Computed values

Q: What does ωB97M-V/SMD//B3LYP-D4 with no outer waters and a literature proton hydration energy give for the exchange equilibrium [Sn(OH)6]^2- + Cl^- + H^+ <=> [SnCl(OH)5]^2- + H2O in aqueous medium (remark: not checked against measurements, and ωB97M-V/SMD's mean absolute error on binding constants is 8.1 log units)?
A: The log K at 25 °C is 12.9 and the ΔG°_rxn(25 °C) is -73.6 kJ mol⁻¹.